hexagonal VNb2N3 (P-62m) by r²SCAN -> cell volume per atom 10.2 Å³/atom
cubic PtMn3 (Pm-3m) by PBE (remark: not the ground state) -> minimum optical phonon frequency ω_min at the Γ point (imaginary modes negative) 118.2 cm-1
cubic Cs2LiInCl6 (Fm-3m), at 1.5 GPa by PBE -> lattice constant a 10.27 Å, mass density 3.682 g/cc, avg. NN distance r_NN 2.765 Å, mean distance between the indium site and the 6 closest atoms 2.543 Å
monoclinic Ni3Cu3Sn2 (Pm) by PET-OMat-S (machine-learned potential) -> Hill-averaged shear modulus G_H 42.81 GPa, modulus of elasticity (Hill average) 116.5 GPa
lautite (CuAsS), +0.5% (010) biaxial strain by LDA -> theoretical band gap 0.00 eV
orthorhombic HfSi2O6 (C222), -2.4% (100) biaxial strain by PBE0 -> theoretical E_g^dir 7.591 eV
tetragonal Ga4AlAs5 (I-4) by PBEsol -> directional harmonic mean hole mass ⟨1/m_h*⟩⁻¹ 0.102 m0
M'-type YTaO4, +2.4% (001) biaxial strain by PBEsol -> largest Y–ligand distance in the first coordination shell 2.621 Å, strain perpendicular to the (001) plane -1.552 %
hexagonal MoRu (P-6m2) by PBEsol -> density of states within about 0.2 eV of the Fermi energy 0.912 states/eV per atom, average band velocity magnitude at E_F 4.981 10⁵ m/s, E − E(Amm2) -100.5 meV per atom
trigonal CdZn2Se3 (P3m1), +1.5% uniaxial strain parallel to [11-20] by PBE0@PBE -> theoretical band gap 2.38 eV
SnSi5C3Ge3 (P3m1), +0.5% uniaxial strain along [0001] by PET-MAD-S 1.6 (machine-learned potential) -> cell volume per atom 16.3 Å³/atom
tetragonal TaRu, relaxed from Cmmm by rev-vdW-DF2 (remark: doubtful: it includes the strain energy of another functional's geometry) -> E_form -0.32 eV atom⁻¹